DFT results

r2SCAN+rVV10 gives CoPdSb6 (C2/m) a Co 3d partial density of states at the Fermi level per eV per Co atom of 0.86, a Pd 4d partial density of states at the Fermi level per eV per Pd atom of 0.35, a Sb 5s partial density of states at the Fermi level per eV per Sb atom of 0.080 and a Sb 5p partial density of states at the Fermi level per eV per Sb atom of 0.24. r2SCAN gives Ba2MgIn3Al4 (P-4m2) a Ba 5d partial density of states at the Fermi level per eV per Ba atom of 0.28, an In 5s partial density of states at the Fermi level per eV per In atom of 0.022, an In 5p partial density of states at the Fermi level per eV per In atom of 0.15 and an Al 3p partial density of states at the Fermi level per eV per Al atom of 0.26. r2SCAN gives tetragonal MgPd₄Ag₄ (I4/mmm, #139) a Pd 4d partial density of states at the Fermi level per eV per Pd atom of 0.27 and an Ag 4d partial density of states at the Fermi level per eV per Ag atom of 0.048. r2SCAN+rVV10 predicts that Sr3Y3MgSe8 (R-3m) has a Sr 4d partial density of states at the Fermi level per eV per Sr atom of 0.32, an Y 4d partial density of states at the Fermi level per eV per Y atom of 0.64 and a Se 4p partial density of states at the Fermi level per eV per Se atom of 0.024. r2SCAN predicts that monoclinic La₃RuRh (P2₁/c, #14) has a La 5d partial density of states at the Fermi level per eV per La atom of 0.49, a La 4f partial density of states at the Fermi level per eV per La atom of 0.041, a Ru 4d partial density of states at the Fermi level per eV per Ru atom of 0.27 and a Rh 4d partial density of states at the Fermi level per eV per Rh atom of 0.18. r2SCAN gives monoclinic Ce₂GdRu₂ (C2/c, #15) a Ce 5d partial density of states at the Fermi level per eV per Ce atom of 0.47, a Ce 4f partial density of states at the Fermi level per eV per Ce atom of 0.75, a Gd 5d partial density of states at the Fermi level per eV per Gd atom of 0.44, a Gd 4f partial density of states at the Fermi level per eV per Gd atom of 0.024 and a Ru 4d partial density of states at the Fermi level per eV per Ru atom of 0.19. r2SCAN predicts that tetragonal CrFe₄Rh₅ (P4/mmm, #123) has a Cr 3d partial density of states at the Fermi level per eV per Cr atom of 0.92, a Fe 3d partial density of states at the Fermi level per eV per Fe atom of 1.00 and a Rh 4d partial density of states at the Fermi level per eV per Rh atom of 0.28. r2SCAN gives hexagonal Ti₂NbZn₆ (P6/mmm, #191) a Ti 3d partial density of states at the Fermi level per eV per Ti atom of 1.52, a Nb 4d partial density of states at the Fermi level per eV per Nb atom of 0.97 and a Zn 3d partial density of states at the Fermi level per eV per Zn atom of 0.020.